First-principles data

compound; space group; case; functional; V/N [Å^3/atom]
ZnCd4MgS6; P3m1, trigonal; biaxially strained by +1.2% in the (10-10) plane; DFT (r2SCAN); 24.2
InBGaAl2As5; R3m, rhombohedral; -; DFT (PBEsol); 22.0